| formula | space group | case | theory | result |
|---|---|---|---|---|
| CuCo5 | Pmn2_1, orthorhombic | - | EAM (force field) | bulk modulus 178 GPa |
| Ga2In6TeSe7 | - | Cd_In defect (site 3 of 6) in a sheet, 1 in 12 | DFT (PBEsol) | net spin moment of the cell 1 μB; largest spin moment on one atom 0.100 μB |
| SnCa6SiO2 | Fm-3m, cubic | - | SevenNet-l3i5 (machine-learned potential) | bulk modulus 62 GPa |
| TeSe2 | C2, monoclinic | nanosheet, 2 layers | DFT-LDA | ionization potential 5.47 eV |
| NiPtSi | P4/nmm, tetragonal | In_Si defect, 1 in 8 | BEEF-vdW | density of states within about 0.4 eV of the Fermi level 0.211 states/eV per atom |
| Al2PBi | I-42d, tetragonal | O_P defect, 1 in 8 | MS0 | theoretical widest gap near the Fermi level 0.402 eV; theoretical gap between filled and empty levels 0.000 eV |
| W2SeTe3 | - | nanosheet | r2SCAN meta-GGA | lattice constant a 3.445 Å; lattice constant b 6.269 Å; height between the outermost atoms 3.933 Å |
| PtPd2Yb | P4/mmm, tetragonal | - | PET-OMat-S (machine-learned potential) | elastic Debye temperature 270.6 K |